Simulation summary

According to DD-PBE0 on HSE06 geometries, a Sc atom occupying an Al lattice site adjacent to a N self-interstitial in w-AlN (charge +2, spin 1/2, about Cs symmetry, nucleus: Sc with 6 N at 2.00 to 2.34 Å, part of the defect, 2.33 Å from the atom with the most spin) has a net spin on the atom (in its Voronoi cell) of 0.019 electrons.

According to PBEsol on HSE06 geometries, In on Ge's site next to N on Ge's site in diamond-cubic Ge (Fd-3m) (at the measured lattice, charge -1, spin 1/2, about C3v symmetry, nucleus: Ge with 4 Ge at 2.45 to 2.48 Å, 4.21 Å from the atom with the most spin, mean of 6 alike) (remark: the cell is far too small for this state; sensitive to the k-mesh) has a net spin on the atom (in its Voronoi cell) of 0.015 electrons.

At the DD-PBE0 on HSE06 geometries level, a F atom occupying an O lattice site adjacent to an Y atom occupying a Hf lattice site in zircon-type HfSiO4 (charge -1, spin 1/2, about Cs symmetry, nucleus: Si with 3 O at 1.63 to 1.64 Å and 1 F at 1.95 Å, with the most spin) (remark: this charge is never the stable one) shows a net spin on the atom (in its Voronoi cell) of 0.418 electrons.

According to r2SCAN on HSE06 geometries, an As atom occupying a Si lattice site adjacent to a Ti atom occupying a Si lattice site in 4H-SiC (4H polytype, charge 0, spin 1/2, on the hexagonal site of Si and the quasi-cubic site of Si, about Cs symmetry, nucleus: C with 3 Si at 1.83 to 1.84 Å and 1 Ti at 2.07 Å, 2.07 Å from the atom with the most spin) has a net spin on the atom (in its Voronoi cell) of 0.022 electrons.

At the r2SCAN on HSE06 geometries level, a substitutional Au impurity adjacent to a substitutional Se impurity in diamond cubic Si (No. 227) (charge +1, spin 1, about C3v symmetry, nucleus: Au with 3 Si at 2.40 Å and 1 Se at 2.74 Å, part of the defect and with the most spin) (remark: the ground state is unsure) shows a net spin on the atom (in its Voronoi cell) of 0.351 electrons.

At the DD-PBE0 on HSE06 geometries level, Nb on Hf's site next to interstitial H in monoclinic HfO2 (P21/c) (charge -1, spin 1/2, about C1 symmetry, nucleus: Hf with 7 O at 2.07 to 2.26 Å, 3.5 Å from the atom with the most spin) shows a net spin on the atom (in its Voronoi cell) of 0.003 electrons.

According to HSE06, a P antisite on the In site adjacent to a vacancy on the In sublattice in ZB InP (charge 0, spin 1/2, about Cs symmetry, nucleus: In with 4 P at 2.55 to 2.57 Å, 2.55 Å from the atom with the most spin) (remark: a lower, rearranged state exists) has a net spin on the atom (in its Voronoi cell) of 0.002 electrons, a net s spin on the atom (in its PAW sphere) of -0.004 electrons, a net p spin on the atom (in its PAW sphere) of -0.007 electrons and a net d spin on the atom (in its PAW sphere) of 0.009 electrons.

According to DD-PBE0 on HSE06 geometries, O on As's site next to Si on Ga's site in zinc-blende GaAs (F-43m) (charge +1, spin 1/2, about C1 symmetry, nucleus: Ga with 3 As at 2.45 to 2.48 Å, with the most spin) (remark: this charge is never the stable one) has a net spin on the atom (in its Voronoi cell) of 0.355 electrons.

According to PBEsol on HSE06 geometries, Tc on Ti's site in rutile TiO2 (P42/mnm) (charge -1, spin 1, about D2h symmetry, nucleus: Ti with 6 O at 1.92 to 1.98 Å, 3.6 Å from the atom with the most spin, mean of 4 alike) has a net spin on the atom (in its Voronoi cell) of 0.012 electrons.

At the HSE06 level, a C atom occupying an O lattice site adjacent to a C atom occupying an O lattice site in ordered Hf0.5Zr0.5O2 (No. 7) (polar orthorhombic phase, Hf and Zr in alternate (001) planes, charge -1, spin 1/2, on the O site with 2 Hf and 2 Zr at a mean 2.19 Å and the O site with 2 Hf and 2 Zr at a mean 2.19 Å, about C1 symmetry, nucleus: Hf with 6 O at 2.04 to 2.28 Å and 1 C at 2.48 Å, 3.55 Å from the atom with the most spin, mean of 2 alike) (remark: this charge is never the stable one) shows a net spin on the atom (in its Voronoi cell) of 0.066 electrons, a net s spin on the atom (in its PAW sphere) of 0.002 electrons, a net p spin on the atom (in its PAW sphere) of 0.003 electrons and a net d spin on the atom (in its PAW sphere) of 0.051 electrons.

At the PBEsol on HSE06 geometries level, a Si atom occupying a Zr lattice site adjacent to a Si atom occupying a Zr lattice site in m-ZrO2 (charge -1, spin 1/2, about C1 symmetry, nucleus: Zr with 7 O at 2.03 to 2.31 Å, 5.79 Å from the atom with the most spin) (remark: this charge is never the stable one) shows a net spin on the atom (in its Voronoi cell) of 0.017 electrons.

According to PBEsol on HSE06 geometries, Mg on Si's site next to S on O's site in alpha-quartz SiO2 (P3221) (charge +1, spin 1/2, about C1 symmetry, nucleus: Si with 3 O at 1.59 to 1.61 Å and 1 S at 2.32 Å, 2.32 Å from the atom with the most spin) (remark: this charge is never the stable one) has a net spin on the atom (in its Voronoi cell) of 0.009 electrons.

According to r2SCAN on HSE06 geometries, a F atom occupying an O lattice site adjacent to a Zn atom occupying a Ga lattice site in monoclinic Ga2O3 (charge +1, spin 1/2, on the Ga site with 4 O at a mean 1.84 Å and the O site with 3 Ga at a mean 1.91 Å, about C1 symmetry, nucleus: Ga with 6 O at 1.92 to 2.07 Å, 2.03 Å from the atom with the most spin) has a net spin on the atom (in its Voronoi cell) of -0.005 electrons.

At the r2SCAN on HSE06 geometries level, a Sn atom occupying a Ge lattice site adjacent to a vacancy on the Si sublattice in zincblende Si0.5Ge0.5 (an ordered alloy, charge 0, spin 1, about C3v symmetry, nucleus: Sn with 3 Si at 2.69 to 2.70 Å, part of the defect, 3.12 Å from the atom with the most spin) (remark: the ground state is unsure; probably depends on the cell's size) shows a net spin on the atom (in its Voronoi cell) of -0.024 electrons.

At the r2SCAN on HSE06 geometries level, an Y atom occupying an Al lattice site adjacent to a Zn atom occupying an Al lattice site in corundum (Al2O3) (charge 0, spin 1/2, about C1 symmetry, nucleus: Y with 8 O at 2.07 to 3.04 Å, part of the defect, 4.19 Å from the atom with the most spin) shows a net spin on the atom (in its Voronoi cell) of 0.008 electrons.

At the HSE06 level, a Zn atom occupying a Sn lattice site in tetragonal rutile SnO2 (charge +2, spin 2, about C2v symmetry, nucleus: Sn with 6 O at 2.04 to 2.07 Å, 4.71 Å from the atom with the most spin, mean of 2 alike) (remark: a lower, rearranged state exists) shows a net spin on the atom (in its Voronoi cell) of -0.001 electrons, a net s spin on the atom (in its PAW sphere) of -0.001 electrons and a net p spin on the atom (in its PAW sphere) of -0.001 electrons.

At the PBEsol on HSE06 geometries level, a B atom occupying a Si lattice site adjacent to a Ti atom occupying a Si lattice site in beta-Si3N4 (No. 176) (charge 0, spin 1/2, about Cs symmetry, nucleus: Si with 4 N at 1.70 to 1.78 Å, 1.78 Å from the atom with the most spin) shows a net spin on the atom (in its Voronoi cell) of 0.005 electrons.